Simulation summary

* MnPt2Ti (I4/mmm): r²SCAN E_form -0.88 eV per atom
* B19 IrW (Pmma): PBEsol E_form -0.32 eV per atom
* Ga10Ge2O19 (Cmc2_1): HSE06 total magnetic moment per atom 0.00 μB per atom
* chalcopyrite GeSb2Zn (I-42d): evGW0 calculated E_gap 0.76 eV